Simulation summary

In2H2O2SeS (Pm) by mBEEF (remark: doubtful: it includes the strain energy of another functional's geometry) → E_form -1.04 eV atom⁻¹
TaPt2 (I4/mmm) by PBEsol (remark: without LO-TO splitting) → highest-frequency Γ mode without LO–TO splitting 178 cm⁻¹
F₆InTa (Fm3̄m) by HSE06 (remark: doubtful) → average nearest-neighbor distance at the 6-coordinate In site 2.838 Å
double perovskite GeLa₂MgO₆, ε_[112̄0] = +1%, uniaxial by r2SCAN (remark: doubtful: the cells may differ in a second way, such as a distortion that only some of them made, so their differences needn't come from the stated change) → shortest center-to-vertex distance in the O coordination polyhedron 1.897 Å
GaHfTaZn (I4̄m2) by LDA (remark: without LO-TO splitting) → highest-frequency Γ mode without LO–TO splitting 229 cm⁻¹
Cd₂MgSTe₂ (P3m1) by PET-OMat-S (machine-learned potential) → elastic stiffness constant C44 10.43 GPa, νH 0.350, longitudinal sound speed in the polycrystalline material 3.487 km/s, transverse acoustic velocity vT in polycrystalline form 1.676 km/s, Debye temperature from elastic constants 176.4 K
CHf₃Mg (Pm3̄m) by HISS+SOC → density of states N(E) averaged over approximately EF ± 0.2 eV 0.337 states/eV per atom
C₆Cs₂N₆RuZn (Fm3̄m) by PBEsol → elastic stiffness constant C44 1.95 GPa, νH 0.436
CsKO (R3m) by TASK (remark: doubtful) → hole effective mass (harmonic mean over directions) 5.101 m_e
La6Cu2SiGeSe14 (P3) by vdW-DF3-opt1 → CBM effective mass 0.77 m_e
C₄Nb₃Ti (Cmmm) by HSE06 → E_form -0.80 eV atom⁻¹
IrPtW₂ (Pmm2) by vdW-DF-cx → density of states N(E) averaged over approximately EF ± 0.2 eV 0.481 states/eV per atom, average band velocity magnitude at EF 5.525 10⁵ m/s